DFT results

Q: What does DFT-PBEsol give for LaLuCu2O4 (P-3m1)?
A: The formation energy is -2.33 eV/atom.

Q: What does DFT-PBEsol give for Al₅AsSb₄ (R3m)?
A: The formation energy is -0.16 eV/atom.

Task: estimate the WC result for Mg₄ZnO₅ (Immm) (at 8 GPa).
Answer: theoretical smallest direct gap 3.807 eV

Q: What does DFT (LDA) give for Bi12SnO20 (I23) (-1.2% uniaxial strain along [111])?
A: The theoretical smallest direct gap is 2.577 eV.

Q: What does DFT-HSE06 give for YBS₃ (C2/m)?
A: The theoretical band gap is 2.43 eV.

Q: What does DFT-HSE06 give for Sr₂Ag₃In (Cm) (remark: doubtful: it includes the strain energy of another functional's geometry)?
A: The formation energy is -0.31 eV/atom.

Task: estimate the DFT (LDA) result for BaAuSi₃ (I4mm).
Answer: formation energy -0.49 eV/atom

Task: estimate the DD-RSH-CAM result for Cd₃SnSe₄ (I-42m).
Answer: theoretical band gap 1.80 eV

Task: estimate the DFT-PBEsol result for Sr₂CdS₃ (Immm) (remark: doubtful).
Answer: hole mass (harmonic mean over directions) 0.623 m_e

Q: What does DFT-HSE06 give for Ni₄SnSiO₈ (F-43m)?
A: The magnetic moment is 0.57 μB/atom.

Task: estimate the TM result for LiMgPtAs (F-43m).
Answer: theoretical band gap 0.00 eV

Q: What does PET-OMat-S (machine-learned potential) give for Ti₂AgAl₃ (Cmmm)?
A: The shear modulus (Hill average) is 57.99 GPa, the Young's modulus (Hill average) is 146.7 GPa, the Poisson's ratio (Hill average) is 0.265, the longitudinal speed of sound in a polycrystal is 6.117 km/s, the transverse speed of sound in a polycrystal is 3.460 km/s and the elastic Debye temperature is 452.2 K.